Crystal	System	Theory	Remark	Result
In0.6875Al0.3125As0.125Sb0.875/In0.25Al0.75Sb on In0.5Al0.5Sb(001)	-	HSE06 with spin–orbit coupling	-	Ec(In₀.₂₅Al₀.₇₅Sb) - Ec(In₀.₆₈₇₅Al₀.₃₁₂₅As₀.₁₂₅Sb₀.₈₇₅) 0.611 eV; Ev(In₀.₆₈₇₅Al₀.₃₁₂₅As₀.₁₂₅Sb₀.₈₇₅) - Ev(In₀.₂₅Al₀.₇₅Sb) 0.107 eV; calculated band gap Eg of In₀.₆₈₇₅Al₀.₃₁₂₅As₀.₁₂₅Sb₀.₈₇₅ 0.569 eV; calculated band gap Eg of In₀.₂₅Al₀.₇₅Sb 1.287 eV
MgZnO (Mg content 25%)/zinc oxide on ZnO(101̄0)	-	HSE06 with spin–orbit coupling	this method failed a lab check: barrier for holes	Ev(Mg₀.₂₅Zn₀.₇₅O) - Ev(ZnO) -0.232 eV
Pmn2₁ silver thioarsenate (010)/P2₁/c lanthanum oxyorthosilicate (101̄) heterojunction	-	r2SCAN+rVV10 with HSE06 band edges	-	Ev(Ag₃AsS₄) - Ev(La₂SiO₅) 1.35 eV; Ec(Ag₃AsS₄) - Ec(La₂SiO₅) -3.30 eV
P6₃/mmc thulium (101̄1) grown on Pmc2₁ AlInN₂ (010) [wurtzite (10-10)]	-	r2SCAN+rVV10	-	shortest interatomic distance across the interface 2.31 Å; potential step due to the interface dipole -0.37 eV
S_N substitutional defect at the HfN(111)/GaN(0001) heterointerface	2.85×10¹⁴/cm²	DFT (r2SCAN)	the reference site may not be converged; a lone dopant may differ; an idealized interface; this method failed its lab check on Si and Ge	dopant energy at the interface relative to that in bulk GaN -0.90 eV; dopant energy at the interface relative to that in bulk HfN -1.10 eV; dopant energy in bulk HfN relative to bulk GaN 0.19 eV
Fm3̄m lead sulfide (110) grown on Fddd indium oxyfluoride (101)	-	r2SCAN+rVV10	-	ideal work of separation (W_sep) 0.92 J/m^2; shortest interatomic distance across the interface 2.37 Å; potential step due to the interface dipole -1.03 eV
C2/m indium disilicate (110) grown on Fd3̄m carbon (111)	-	r2SCAN+rVV10	-	shortest interatomic distance across the interface 1.42 Å
I4̄2d copper indium diselenide (101)/I4/mmm Ba₂ZrS₄ (110) heterojunction	-	r2SCAN+rVV10 with HSE06 band edges	-	Ev(CuInSe₂) - Ev(Ba₂ZrS₄) 0.98 eV; Ec(CuInSe₂) - Ec(Ba₂ZrS₄) 0.36 eV
Al₀.₈₁₂₅Ga₀.₁₈₇₅As₀.₆₂₅P₀.₃₇₅/germanium on Ge(110)	-	HSE06 with spin–orbit coupling	-	Ev(Al₀.₈₁₂₅Ga₀.₁₈₇₅As₀.₆₂₅P₀.₃₇₅) - Ev(Ge) -1.256 eV; calculated band gap Eg of Al₀.₈₁₂₅Ga₀.₁₈₇₅As₀.₆₂₅P₀.₃₇₅ 1.989 eV; calculated band gap Eg of Ge 0.716 eV
Sr-terminated strontium zirconate (101) with a nickel (111) overlayer	-	r2SCAN+rVV10	this method failed a lab check: a work of adhesion's change between two substrates	separation work 1.37 J/m^2; work of adhesion Wad (at most 2γ_metal) 1.37 J/m^2; contact angle 116 °
Pm-3n V3Ge(100) on Ccce AuSn4(010)	-	r2SCAN+rVV10	-	ideal work of separation (W_sep) 2.43 J/m^2; shortest interatomic distance across the interface 2.69 Å; work function of V₃Ge minus that of AuSn₄ -0.70 eV
crystalline titanium–amorphous hafnium silicate interface, with 7 interfacial O atoms per nm²	-	DFT (r2SCAN)	a learned potential made the glass; this method failed its lab check	effective metal work function 4.211 eV